First-principles data

crystal & symmetry & system & method & remark & magnetic moment per atom [μB/atom] & measured \\
\hline
Mn3Ru3AsP2 & P-6 & - & WC & - & 1.28 & - \\
Co & Fm-3m & at 20 GPa & PBE & doubtful & 1.60 & Co (fcc, Fm-3m) at ambient pressure: saturation moment per atom = 1.7 μB (approximate value) \\
CrCoCuO$_4$ & Cmcm & - & r²SCAN & - & 0.57 & - \\
CoFe & Cmmm & - & PBE & - & 2.19 & CoFe (Pm-3m): saturation moment per atom = 2.4 μB (nearly complete atomic order) \\
layered MnLi$_2$O$_3$ & - & - & vdW-DF & - & 0.00 & - \\
VZrSe$_4$ & Pc & -2.4% (001) biaxial strain & PBEsol & - & 0.17 & - \\
CaFeOS & Cmc21 & - & PBE & - & 0.00 & - \\
VS & Fm-3m & - & PBEsol & not the ground state & 0.79 & - \\